* WCo2Al (Fm-3m): r²SCAN magnetic moment 0.73 μB/atom
* Be₃HgZn₃S₇ (R3m): r²SCAN+rVV10 (remark: doubtful: it includes the strain energy of another functional's geometry) formation energy -0.94 eV/atom
* VMnCoGe (P4mm): GGA-PBEsol volume 11.5 Å³/atom
* TaNbS (P4mm): vdW-DF3-opt1 density of states within about 0.2 eV of the Fermi level 0.590 states/eV per atom
* LiAgSO4 (I-4): vdW-DF volume 15.2 Å³/atom
* MnNi₃S₄ (P4̄3m): GGA-PBEsol formation energy -0.58 eV/atom
* TiNbRu₃Al₃ (Pmm2): GGA-PBEsol density of states within about 0.2 eV of the Fermi level 0.735 states/eV per atom
* Mg₂SnSe₄ (I4̄2m): PET-MAD-S 1.6+D3(BJ) (machine-learned potential) (remark: without LO-TO splitting) highest zone-center phonon 293 cm-1
* Li₂Ga₂SiS₆ (Cc): r²SCAN+SOC hole mass (harmonic mean over directions) 0.952 m_e
* K2CdTiO4 (I-4): MACE-MPA-0+D3(BJ) (machine-learned potential) (remark: without LO-TO splitting) highest zone-center phonon 713 cm-1
* C₁₂H₁₂N₂Te₂ (P1̄), at 3 GPa: r²SCAN+D3(BJ) (remark: doubtful: the cell isn't fully relaxed) electron effective mass 0.86 m_e
* Na₂SeO₄ (Cmcm), +1.5% uniaxial strain along [010]: r²SCAN lattice constant a 5.880 Å, lattice constant b 9.331 Å, lattice constant c 7.024 Å, density 3.256 g/cm³, mean distance to the nearest neighbour 1.841 Å, shortest distance from O to its first shell of neighbours 1.644 Å [expt.: unstrained Na2SeO4 (Fddd): density = 3213 kg/m³ (290 K)]
* Ga2STe2 (Imm2), -1.5% biaxial strain in the (100) plane: HSE (remark: doubtful: two programs disagree under PBEsol) shortest distance from Ga to its first shell of neighbours 2.220 Å, longest distance from Ga to its first shell of neighbours 2.220 Å
* TiOCl, two-dimensional structure: GGA-PBEsol density of states within about 0.2 eV of the Fermi level 0.491 states/eV per atom
* Mg₂MoO₅ (Cmcm), at 10 GPa: HSE calculated band gap 3.03 eV
* Ru₂Co₃Pd₂ (C2/m): MACE-MPA-0 (machine-learned potential) volume 13.2 Å³/atom
* KLiZnTe₂ (I4̄m2): r²SCAN shear modulus (Hill average) 11.14 GPa, Young's modulus (Hill average) 28.86 GPa, elastic constant C11 58.02 GPa, elastic constant C12 6.02 GPa, elastic constant C13 11.01 GPa
* Hf₂TaSe₆ (R3̄), -1.6% biaxial strain in the (0001) plane: r²SCAN+D3(BJ) calculated band gap 0.00 eV
* Pb5CdSe3Te3 (P3m1), -1.5% biaxial strain in the (11-20) plane: HSE lattice constant a 4.402 Å, lattice constant c 21.34 Å, density 8.067 g/cm³, mean distance to the nearest neighbour 3.016 Å, shortest distance from Pb to its first shell of neighbours 2.985 Å, longest distance from Pb to its first shell of neighbours 3.283 Å
* In₂Al₅As₆Bi (R3m): MACE-MPA-0 (machine-learned potential) (remark: without LO-TO splitting) highest zone-center phonon 351 cm-1
* In₅AlN₄Sb₂ (Pmm2): PET-OMat-S (machine-learned potential) (remark: without LO-TO splitting) highest zone-center phonon 712 cm-1
* BaSrSbBr (R3m): HSE elastic constant C33 27.22 GPa, elastic constant C44 10.93 GPa, Poisson's ratio (Hill average) 0.282, longitudinal speed of sound in a polycrystal 2.889 km/s, transverse speed of sound in a polycrystal 1.592 km/s, elastic Debye temperature 154.2 K
* InAl₃Se₄ (P6₃mc): r²SCAN+D3(BJ) hole mass (harmonic mean over directions) 0.474 m_e, median energy of the optical transitions 5.490 eV
* FePd₄ (I4/m), spins parallel: LDA magnetic moment 0.88 μB/atom